Calculated properties

* TaWS4 (space group P-6m2), Cl substituting for S (next to 3 Ta), 1 in 16: vdW-DF electronic density of states near the Fermi level (within about 0.4 eV) 0.249 states/eV per atom
* In2PSb (space group R3m, no. 160), neutral In vacancy (next to 1 P and 3 Sb), 32-atom supercell, elemental reference states: r2SCAN+rVV10 (remark: doubtful: it includes the strain energy of another functional's geometry) defect formation energy 2.16 eV
* Na-Zr-Al compound NaZrAl4 (space group Pm, no. 6), Hg at the Al position (site 1 of 4), 1/16 substitution: PBEsol lattice parameter a 5.120 Å, lattice parameter b 2.984 Å, length of lattice vector c 7.746 Å, average distance from the dopant site to its 12 nearest neighbors 3.051 Å, lattice volume change on a per-atom basis 0.980 %
* BN, sheet: HSE06 conduction band minimum below the vacuum level 1.00 eV
* CoNiB2 (space group Pmn21): PBEsol density of states at the Fermi level 0.436 states/eV per atom
* Cd4S3Se (space group Amm2, no. 38): MACE-MPA-0 (machine-learned potential) heat of formation -0.64 eV/atom
* indium gallium aluminum oxide InGaAl2O6 (space group P1, no. 1): mBJ (remark: doubtful) directional harmonic mean hole mass ⟨1/mh*⟩⁻¹ 6.022 m_e
* Cd2ZnF2Br4 (space group I4/mmm, no. 139): LDA (remark: doubtful: the cell and its end members may not have kept one structure) energy relative to the composition-weighted average of Cd3F2Br4 and Zn3F2Br4 in their I4/mmm forms 31.79 meV atom⁻¹